Computed values

| crystal | symmetry | system | functional | work function [eV] |
|---|---|---|---|---|
| RhRuMnTa | F-43m, No. 216 | (111) slab, outermost layer Mn, subsurface Ru | r2SCAN | 4.2 |